Simulation summary

Q: What does PBEsol give for CuNi$_2$O$_3$ (C2/m) (-0.8% uniaxial strain along [001])?
A: The density of states within about 0.4 eV of the Fermi level is 0.467 states/eV per atom, the spin polarisation near the Fermi level is -9.83 %, the largest spin moment on one atom is 1.212 μB, the energy relative to the unstrained cell is 0.305 meV/atom and the uniaxial stress, positive in tension is -1.162 GPa.

Q: What does PBE+D3(BJ) give for Ti3ReS8 (titanium rhenium sulfide) (No. 187) (at a pressure of 0.5 GPa) (remark: doubtful)?
A: The density of states within about 0.4 eV of the Fermi level is 0.410 states/eV per atom and the spin polarisation near the Fermi level is 4.80 %.

Task: estimate the PBEsol result for ordered Ti$_{0.375}$Hf$_{0.25}$Zr$_{0.375}$Si (Pmm2).
Answer: density of states within about 0.4 eV of the Fermi level 0.552 states/eV per atom

Q: What does PBEsol give for NbW$_4$MoC$_6$ (P-6m2) (-3% biaxial strain in the (0001) plane)?
A: The density of states within about 0.4 eV of the Fermi level is 0.247 states/eV per atom, the energy relative to the unstrained cell is 53.41 meV/atom and the mean in-plane stress, positive in tension is -28.42 GPa.

Q: What does PBEsol give for TiV2NbSi8 (Pmm2) (+1% biaxial strain in the (001) plane)?
A: The density of states within about 0.4 eV of the Fermi level is 0.547 states/eV per atom.

Q: What does PBEsol give for IrNi3Si8 (Cmmm)?
A: The density of states within about 0.4 eV of the Fermi level is 0.244 states/eV per atom.

Task: estimate the PBE result for Fe$_5$Si$_3$ (P6$_3$/mcm) (+1% biaxial strain in the (0001) plane).
Answer: density of states within about 0.4 eV of the Fermi level 0.855 states/eV per atom, spin polarisation near the Fermi level -51.20 %, largest spin moment on one atom 1.919 μB, energy relative to the unstrained cell 2.813 meV/atom and mean in-plane stress, positive in tension 3.832 GPa
Measurements on unstrained Fe5Si3 (D8_8 (Mn5Si3 type), P63/mcm) find an ordered moment of 1.05 μB (for Fe, 0 K, 4d site).

Q: What does r2SCAN give for ordered Hf$_{0.5}$Zr$_{0.5}$NbO$_4$ (Amm2)?
A: The density of states within about 0.4 eV of the Fermi level is 0.566 states/eV per atom.

Task: estimate the r2SCAN result for δ-MoN (P63mc) (-0.75% biaxial strain in the (0001) plane).
Answer: density of states within about 0.4 eV of the Fermi level 0.368 states/eV per atom, energy relative to the unstrained cell 2.394 meV/atom and mean in-plane stress, positive in tension -4.780 GPa

Q: What does r2SCAN give for FeRu (Pm-3m) (-1% biaxial strain in the (001) plane)?
A: The density of states within about 0.4 eV of the Fermi level is 0.928 states/eV per atom and the largest spin moment on one atom is 2.917 μB.

Q: What does LDA give for ordered W$_{0.5}$Mo$_{0.5}$Te$_2$ (P2$_1$/m)?
A: The density of states within about 0.4 eV of the Fermi level is 0.339 states/eV per atom.

Task: estimate the TPSS result for CoNi3Si8 (P4/mmm).
Answer: density of states within about 0.4 eV of the Fermi level 0.215 states/eV per atom

Q: What does PBEsol give for WMoCrN$_3$ (R32)?
A: The density of states within about 0.4 eV of the Fermi level is 0.617 states/eV per atom, the spin polarisation near the Fermi level is 18.46 % and the largest spin moment on one atom is 1.446 μB.

Q: What does PBE+D3(BJ) give for ordered TiS$_{1.5}$Te$_{0.25}$Se$_{0.25}$ (Pm)?
A: The density of states within about 0.4 eV of the Fermi level is 0.297 states/eV per atom.

Q: What does PBE give for Ti$_5$HfCN$_5$ (Cm) (-0.5% uniaxial strain along [100])?
A: The density of states within about 0.4 eV of the Fermi level is 0.364 states/eV per atom, the energy relative to the unstrained cell is 0.417 meV/atom and the uniaxial stress, positive in tension is -2.443 GPa.

Q: What does PBEsol give for TiTaWCo$_9$ (P4mm)?
A: The density of states within about 0.4 eV of the Fermi level is 1.042 states/eV per atom.

Task: estimate the LDA result for ordered Si$_{0.5}$Sn$_{0.5}$ (Cm) (+2% biaxial strain in the (001) plane) (remark: doubtful).
Answer: density of states within about 0.4 eV of the Fermi level 0.418 states/eV per atom

Task: estimate the PBEsol result for VO2 (I4/m) (at 15 GPa) (remark: doubtful: the average over energy may be far from the value at the Fermi level itself, and can even change the other way).
Answer: density of states within about 0.4 eV of the Fermi level 0.465 states/eV per atom and spin polarisation near the Fermi level 65.54 %

Q: What does PBE give for LaSc$_2$Ga$_3$N$_6$ (P3m1)?
A: The density of states within about 0.4 eV of the Fermi level is 0.110 states/eV per atom.

Q: What does PBE give for HfTa$_2$C$_3$ (C2/m)?
A: The density of states within about 0.4 eV of the Fermi level is 0.282 states/eV per atom.

Q: What does TPSS give for GeSi11C2 (R3m) (+1.2% biaxial strain in the (0001) plane)?
A: The density of states within about 0.4 eV of the Fermi level is 0.093 states/eV per atom.

Task: estimate the rev-vdW-DF2 result for Ti2PtNiSi2 (Pmn21) (-1.5% biaxial strain in the (010) plane).
Answer: density of states within about 0.4 eV of the Fermi level 0.450 states/eV per atom

Q: What does LDA give for HfTa$_3$O$_8$ (Cmmm) (remark: doubtful)?
A: The density of states within about 0.4 eV of the Fermi level is 0.805 states/eV per atom.

Q: What does PBEsol give for PbGe$_2$ (P3m1)?
A: The density of states within about 0.4 eV of the Fermi level is 0.313 states/eV per atom.

Task: estimate the optB88-vdW result for Cr$_3$Te$_4$ (C2/m) (no spin).
Answer: density of states within about 0.4 eV of the Fermi level 1.050 states/eV per atom

Task: estimate the LDA result for ordered Ta$_{0.5}$Nb$_{0.5}$N (P3m1).
Answer: density of states within about 0.4 eV of the Fermi level 0.315 states/eV per atom

Q: What does PBE give for Ni$_2$TeCS$_2$ (P2$_1$) (-1% biaxial strain in the (001) plane)?
A: The density of states within about 0.4 eV of the Fermi level is 0.553 states/eV per atom, the energy relative to the unstrained cell is 1.510 meV/atom and the mean in-plane stress, positive in tension is -1.468 GPa.

Q: What does r2SCAN+D3(BJ) give for ordered SnS$_{1.75}$Te$_{0.25}$ (P3m1) (+3% biaxial strain in the (0001) plane)?
A: The density of states within about 0.4 eV of the Fermi level is 0.113 states/eV per atom, the energy relative to the unstrained cell is 18.25 meV/atom and the mean in-plane stress, positive in tension is 3.908 GPa.

Task: estimate the vdW-DF-C09 result for Pd$_8$In$_3$Bi (P-6m2) (on the lattice of Ni8In3Bi).
Answer: density of states within about 0.4 eV of the Fermi level 0.342 states/eV per atom

Q: What does optB86b-vdW give for Si$_6$C$_5$Ge (Pmm2)?
A: The density of states within about 0.4 eV of the Fermi level is 0.079 states/eV per atom.

Q: What does PBEsol give for CrTi6C4Al (P-6m2)?
A: The density of states within about 0.4 eV of the Fermi level is 0.450 states/eV per atom, the spin polarisation near the Fermi level is 5.41 % and the largest spin moment on one atom is 2.482 μB.

Task: estimate the LDA result for Ta$_4$SnSe$_{10}$ (R3m) (+1.2% biaxial strain in the (0001) plane).
Answer: density of states within about 0.4 eV of the Fermi level 0.639 states/eV per atom